Calculations on trigonal B2 Cd1 F2 O3 [P31m, No. 157] with SCAN+rVV10 yield a hole mass (harmonic mean over directions) of 1.746 m_e.
Calculations on YLuZr6Cu4 [I4mm] with PBEsol yield an elastic constant C33 of 140.9 GPa, an elastic constant C44 of 58.21 GPa, a Poisson's ratio (Hill average) of 0.308, a longitudinal speed of sound in a polycrystal of 4.575 km/s, a transverse speed of sound in a polycrystal of 2.408 km/s and an elastic Debye temperature of 297.9 K.
Calculations on orthorhombic Ba3 Ga2 Ge2 [Immm, No. 71] (keeping the Ba₃Al₂Ge₂ lattice) with r2SCAN yield an elastic Debye temperature of 219.1 K.
Calculations on monoclinic Cu1 P1 S3 [C2/m, No. 12] (C2/m configuration, 43% heteroatomic pairs) with PBEsol yield a density of 3.156 g/cm³, a mean distance to the nearest neighbour of 2.120 Å, a lattice constant a of 13.68 Å, a lattice constant b of 6.269 Å, a lattice constant c of 9.403 Å and a β of the conventional cell of 95.61 °.